r2SCAN run on WMoSi4 in Cmme, neutral W vacancy, 36-atom cell, from the pure elements (remark: doubtful: it includes the strain energy of another functional's geometry) finished: formation enthalpy = 3.52 eV
PBEsol run on InGa2AlP4 in P-4m2, O substituting for P (next to 2 Al and 2 Ga), 1 in 16 finished: lattice parameter a = 3.899 Å, cell parameter along the c axis = 11.01 Å, ⟨d_NN⟩ (dopant site, 4-fold coordination) = 2.175 Å, relative change in mean atomic volume = -2.337 %
HSE06@PBE run on ZrO2 in P42/nmc, (100) surface, 16.3 Å film finished: conduction band minimum below the vacuum level = 1.44 eV; vs experiment: ZrO2 (phase not stated): electron affinity 2.07 eV
PBE run on TiGe2O6(001) in C2, 17.6 Å thick finished: specific surface energy = 0.43 J/m^2
r²SCAN+D4 run on Au5Sb in R32, neutral Au vacancy (next to 10 Au and 2 Sb), 24-atom cell finished: DOS within ~0.4 eV of E_F = 0.306 states/eV per atom
WC run on K in Im-3m finished: DOS within ~0.2 eV of E_F = 0.727 states/eV per atom, mean Fermi speed = 8.382 10⁵ m/s
PET-MAD-S 1.6 (machine-learned potential) run on Li2BrCl in P4/mmm finished: VRH shear modulus G = 20.25 GPa, Young's modulus E in the Hill approximation = 50.09 GPa, excess enthalpy over a mechanical mixture of Fm-3m LiCl and Fm-3m LiBr = 15.15 meV/atom, Voigt-Reuss-Hill Poisson ratio ν_VRH = 0.236, longitudinal wave speed c_L in a polycrystal = 4.513 km s⁻¹, transverse acoustic velocity v_T in polycrystalline form = 2.651 km s⁻¹
PBEsol run on Hf3W3Al2C4 in P3m1, Y_{Hf} defect (site 2 of 3), on 1 of 12 sublattice sites (remark: doubtful: the cells may differ in a second way, such as a distortion that only some of them made, so their differences needn't come from the stated change) finished: DOS within ~0.4 eV of E_F = 0.382 states/eV per atom
PET-OMAD-S (machine-learned potential) run on B3P2Sb(11-20) in P3m1, 8.5 Å thick finished: specific surface energy = 1.39 J/m^2
LDA run on GeSiO4(110) in C222_1, 5.1 Å thick finished: VBM depth below vacuum = 8.75 eV
PBEsol run on GaAlSbAs in I2_12_12_1 (remark: doubtful) finished: static dielectric constant ε_0 = 16.2
LDA run on ZrN in I4/mmm, C_{N} defect, biaxial ε_∥ = -3% on (001), 6.25% C finished: DOS within ~0.4 eV of E_F = 0.298 states/eV per atom
PET-OMat-S+D3(BJ) (machine-learned potential) run on Cs4SnPb3Br12 in Im-3m finished: average volume per atom = 41.1 Å³ per atom
r²SCAN+D3(BJ) run on Rb2SeBr3Cl3 in R-3m finished: formation enthalpy = -1.31 eV atom⁻¹
PBE run on Si-I(311), slab thickness 9.8 Å, H-passivated finished: VBM depth below vacuum = 5.00 eV
r²SCAN+D4 run on 3C-SiC(110), slab thickness 9.3 Å, H-passivated finished: conduction band minimum below the vacuum level = 2.90 eV
PBE+D2 run on CaF2 in Fm-3m, neutral Ca vacancy, 24-atom cell, Ca-rich (remark: doubtful: it includes the strain energy of another functional's geometry) finished: formation enthalpy = 13.92 eV
PBEsol run on GaSe, Hg_{Ga} defect in a sheet, 25% Hg-doped, at an in-plane biaxial strain of -1% (remark: doubtful) finished: vacuum work function = 5.96 eV
PBEsol run on MnNiF4 in Cmmm finished: computed widest gap in the density of states around E_F = 0.631 eV, computed E_LUMO − E_HOMO = 0.526 eV
PBEsol run on CsCl-type RbBr in Pm-3m, (110) surface, 17.3 Å film finished: VBM depth below vacuum = 5.26 eV
HSE06@PBE run on GaAl4As5(100) in Imm2, 4.1 Å thick finished: VBM depth below vacuum = 5.99 eV
HSE06@PBE run on Al4PAs3 in Cm, (010) surface, 4.0 Å film finished: conduction band minimum below the vacuum level = 3.44 eV
PBE0@PBE run on BaNCSCl(010) in P2_1/m, 4.6 Å thick finished: VBM depth below vacuum = 7.57 eV
PBE run on PbSn4SeTe4(100) in I4mm, 9.0 Å thick finished: VBM depth below vacuum = 4.58 eV